## tetragonal Co2LaGeP in I4mm, tetragonal
GGA-PBEsol results
transverse speed of sound in a polycrystal: 3.047 km/s
elastic Debye temperature: 402.5 K

## orthorhombic ordered Mg0.75Cd0.25As2 in C222, orthorhombic
PET-OMAD-S (machine-learned potential) results
transverse speed of sound in a polycrystal: 1.801 km/s
elastic Debye temperature: 208.5 K

## tetragonal MnFr2I4Cl2 in I4/mmm, tetragonal
GGA-PBEsol results
transverse speed of sound in a polycrystal: 1.042 km/s
elastic Debye temperature: 103.3 K

## orthorhombic InAl4P3Se3 in Pmm2, orthorhombic
GGA-PBEsol results
transverse speed of sound in a polycrystal: 2.714 km/s
elastic Debye temperature: 315.2 K

## monoclinic MgCa2Se3 in Cc, monoclinic
MACE-MPA-0 (machine-learned potential) results
transverse speed of sound in a polycrystal: 1.544 km/s
elastic Debye temperature: 162.9 K

## tetragonal CoMn3Rh2Ti6 in I4mm, tetragonal
MACE-MPA-0 (machine-learned potential) results
transverse speed of sound in a polycrystal: 3.183 km/s
elastic Debye temperature: 443.6 K

## monoclinic GaAlTe3 in Cc, monoclinic
LDA results
transverse speed of sound in a polycrystal: 1.915 km/s
elastic Debye temperature: 202.8 K

## Ba3Mg2CdO6 in C2
CAM-B3LYP results
transverse speed of sound in a polycrystal: 2.673 km/s
elastic Debye temperature: 340.6 K

## orthorhombic Rb2K2Cs4Se3S in Fmm2, orthorhombic
PET-MAD-S 1.6+D3(BJ) (machine-learned potential) results
transverse speed of sound in a polycrystal: 1.212 km/s
elastic Debye temperature: 115.4 K

## SrCaY4Ag4Au2 in Imm2
MACE-MPA-0 (machine-learned potential) results
transverse speed of sound in a polycrystal: 1.848 km/s
elastic Debye temperature: 209.4 K

## triclinic Hf2Zn2SO5 in P1, triclinic
GGA-PBEsol results
transverse speed of sound in a polycrystal: 2.804 km/s
elastic Debye temperature: 400.7 K

## monoclinic In4Y3LaO12 in Pm, monoclinic
SevenNet-0 (machine-learned potential) results
transverse speed of sound in a polycrystal: 2.818 km/s
elastic Debye temperature: 393.6 K